Calculated properties

DFT-r2SCAN run on CuPt9Ta2 [P4/mmm] finished: absorption of a small sphere in water (400 to 700 nm) = 8.6 μm²/μm³, absorption of a small sphere in water (700 to 1350 nm) = 2.5 μm²/μm³
r2SCAN+rVV10 run on C22H12N2 [P21/c] finished: mean Bader charge (C) = 0.08 e, mean Bader charge (H) = 0.07 e, mean Bader charge (N) = -1.30 e